Calculated properties

Formula  Symmetry  System  Theory  Result
CdHgZn2Se4  Pmm2  neutral Cd vacancy, 32-atom cell  r²SCAN+SOC  computed widest gap near the Fermi level 0.869 eV; computed gap between filled and empty levels 0.000 eV
MnSc<sub>6</sub>As<sub>2</sub> (10-10) surface  No. 189  thickness t = 12.5 Å  LDA  work function 3.16 eV